[r2SCAN ΔSCF on r2SCAN+rVV10 geometries] bare monoclinic ZrO2(-111), O atom (in C12H10Co2O6; bonded to C, and to Zr of the surface; O-C 1.15 Å, O-surface Zr 2.55 Å) of reacted dicobalt hexacarbonyl tert-butylacetylene (rearranged), coverage 0.75 per nm² (remark: not checked against measurements; other products may be lower): initial-state part of the O 1s shift (relative to O bonded to C in gaseous CCTBA) = 1.00 eV
[DD-RSH-CAM] orthorhombic Sb2S3, Cl incorporated on the S sublattice, 4c site, 3-fold coordinated by antimony, average site–Sb distance 2.75 Å (remark: this method missed its lab check): transition level above valence band (+1/-1) = 1.45 eV, transition level below conduction band (+1/-1) = 0.36 eV
[RPBE//r2SCAN+rVV10] fluorinated monoclinic HfO2(-111), with 18.3 F per nm², reaction HfBr3* + F* → Hf vacancy + HfFBr3(g) at a top Hf atom (originally bonded to 6 F; already out on the surface, 6.3 Å from its lattice site), in a rebuilt form of the surface, 1.31 nm² cell (remark: not checked against measurements; the surface has many rebuilt forms, and lower ones may exist; the surface is metastable, as it has a lower form): desorption energy of the etch product = 0.85 eV
[r2SCAN] YAG (Y3Al5O12), Cl interstitial (remark: the spin is unsure; a lower state may be missing; the guest may have taken a host atom's site): unpaired electrons (charge +2) = 1, unpaired electrons (charge +1) = 0.0, unpaired electrons (charge 0) = 1, local moment on the Cl atom (charge +2, in its PAW sphere) = 0.12 μB, local moment on the Cl atom (charge 0, in its PAW sphere) = 0.00 μB